According to revPBE, Pt₂Ge (space group #194) has an electronic density of states near the Fermi level (within about 0.2 eV) of 0.525 states/eV per atom.